Computed values

| formula | symmetry | functional | energy of mixing from InGa3Sb3As and AlGa3Sb3As in the Amm2 structure [meV/atom] |
|---|---|---|---|
| AlInGa6Sb6As2 | No. 44 | r2SCAN | 1.241 |